Computed values

DFT-PBEsol predicts that monoclinic TaW2Mo (No. 10) (+2% uniaxial strain along [010], other dimensions held) has a N(E) within ~0.2 eV of EF of 0.382 states/eV per atom, an avg. Fermi velocity vF of 7.582 10⁵ m/s, a strain energy of 7.510 meV per atom and a uniaxial stress (tension positive) of 8.390 GPa.
WC predicts that TaNbCo6 (P4/mmm) (+3% uniaxial strain along [001]) has a N(E) within ~0.2 eV of EF of 1.012 states/eV per atom.
DFT-PBE gives rock-salt VN (No. 225) a N(E) within ~0.2 eV of EF of 0.851 states/eV per atom and an avg. Fermi velocity vF of 4.220 10⁵ m/s.
DFT-r2SCAN predicts that hexagonal PtMoS4 (No. 187) has a N(E) within ~0.2 eV of EF of 0.486 states/eV per atom.
DFT-PBEsol predicts that W2Mo3 (C2/m) (-0.75% uniaxial strain along [100]) has a N(E) within ~0.2 eV of EF of 0.544 states/eV per atom, a strain energy of 1.160 meV per atom and a uniaxial stress (tension positive) of -3.038 GPa.
DFT-PBE predicts that tetragonal MnFe2Ni2 (No. 123) (remark: doubtful) has a N(E) within ~0.2 eV of EF of 1.015 states/eV per atom, a spin polarization near EF of 13.00 % and a maximum local spin moment of 2.628 Bohr magnetons.
DFT-PBEsol gives tetragonal Fe4PtNi3 (No. 139) a N(E) within ~0.2 eV of EF of 0.643 states/eV per atom, a spin polarization near EF of -34.48 % and a maximum local spin moment of 2.632 Bohr magnetons.
PW91 predicts that an atomically thin sheet of FeS has a N(E) within ~0.2 eV of EF of 0.493 states/eV per atom.
DFT (LDA) predicts that hexagonal close-packed Mg (-3.6% biaxial strain in the (11-20) plane) has a N(E) within ~0.2 eV of EF of 0.398 states/eV per atom.
revTPSS gives tetragonal NiAg2Al3 (No. 123) (-1.5% biaxial strain in the (001) plane) a N(E) within ~0.2 eV of EF of 0.309 states/eV per atom.
DFT-PBEsol predicts that Li4CoZnIn2 (R3m) (+1.6% biaxial strain in the (10-10) plane, other dimensions held) has a N(E) within ~0.2 eV of EF of 0.472 states/eV per atom, a strain energy of 3.274 meV per atom and a ⟨σ∥⟩ (tension positive) of 2.027 GPa.
DFT-PBEsol gives tetragonal CaIn2Si2 (No. 99) (+1% uniaxial strain along [001]) a N(E) within ~0.2 eV of EF of 0.165 states/eV per atom, a strain energy of 0.326 meV per atom and a uniaxial stress (tension positive) of 0.558 GPa.
DFT-r2SCAN gives Hf2Ag (I4/mmm) a N(E) within ~0.2 eV of EF of 0.359 states/eV per atom and an avg. Fermi velocity vF of 4.984 10⁵ m/s.
PBE+D3(BJ) predicts that AuGaSSe (R3m) has a N(E) within ~0.2 eV of EF of 0.708 states/eV per atom and an avg. Fermi velocity vF of 3.829 10⁵ m/s.
LAK predicts that monoclinic Pt2NiCu3 (No. 8) (remark: doubtful: the average over energy may be far from the value at the Fermi level itself, and can even change the other way) has a N(E) within ~0.2 eV of EF of 0.660 states/eV per atom.
DFT-PBEsol predicts that hexagonal NbMoPt6 (No. 187) (+1% uniaxial strain along [0001]) has a N(E) within ~0.2 eV of EF of 0.568 states/eV per atom, a strain energy of 1.533 meV per atom and a uniaxial stress (tension positive) of 3.467 GPa.
DFT-PBEsol gives tetragonal Ba2FeNbO6 (No. 123) (+0.8% biaxial strain in the (001) plane) a N(E) within ~0.2 eV of EF of 0.263 states/eV per atom, a spin polarization near EF of -42.35 %, a maximum local spin moment of 3.405 Bohr magnetons, a strain energy of 1.438 meV per atom and a ⟨σ∥⟩ (tension positive) of 2.358 GPa.
DFT-PBEsol predicts that tetragonal BaPd2P2 (No. 123) (on the lattice of BaPd2As2) has a N(E) within ~0.2 eV of EF of 0.278 states/eV per atom.
DFT-PBE gives trigonal NbSiC2 (No. 156) a N(E) within ~0.2 eV of EF of 0.240 states/eV per atom.
DFT-PBE predicts that rhombohedral LaBiFe2O6 (No. 155) (at 7.5 GPa) has a N(E) within ~0.2 eV of EF of 0.599 states/eV per atom, a spin polarization near EF of -60.18 % and a maximum local spin moment of 2.409 Bohr magnetons.
rev-vdW-DF2 gives CoAgAl (I4mm) (+1.6% uniaxial strain along [001]) (remark: doubtful) a N(E) within ~0.2 eV of EF of 0.483 states/eV per atom.
rSCAN gives trigonal Au3CdSn (No. 156) a N(E) within ~0.2 eV of EF of 0.270 states/eV per atom.
DFT-r2SCAN predicts that cubic InS (No. 225) has a N(E) within ~0.2 eV of EF of 0.469 states/eV per atom, an avg. Fermi velocity vF of 7.924 10⁵ m/s, a Hill shear modulus of 12.05 GPa, a modulus of elasticity (Hill average) of 34.09 GPa, a C11 of 74.57 GPa and a C12 of 62.11 GPa.
AM05 predicts that orthorhombic ScTaPt2 (No. 38) has a N(E) within ~0.2 eV of EF of 0.647 states/eV per atom and an avg. Fermi velocity vF of 3.247 10⁵ m/s.